First-principles data

compound & symmetry & case & method & remark & result \\
\hline
Rb$_{2}$NaP & P6$_{3}$/mmc, no. 194 & (10$\bar{1}$0) facet, 9.1 Å film & BLYP & - & E$_{vac}$ − E$_{CBM}$ 1.05 eV \\
FeCoNi & P4/mmm, no. 123 & - & MEAM (force field) & without LO-TO splitting & highest Γ-point phonon frequency 286 1/cm \\
MgRh$_{2}$Zn$_{2}$ & - & (100)-oriented film, about 14 Å thick (on the ordered crystal's own axes), with Al for the outermost Zn & HSE12s & - & DOS near E$_{F}$ (about ±0.2 eV) 0.268 states/eV per atom \\
Sc$_{2}$Ir$_{5}$P$_{2}$ & P4/mmm, no. 123 & neutral $\mathrm{V_{Ir}}$ (14-fold site), 36-atom cell & DFT (r2SCAN) & - & DOS near E$_{F}$ (about ±0.4 eV) 0.337 states/eV per atom \\